DFT results

Crystal & Space group & Functional & Remark & Heat of formation [eV/atom] \\
\hline
CoNi3Ge2Si2 & Pm, no. 6 & WC & doubtful: it includes the strain energy of another functional's geometry & -0.4 \\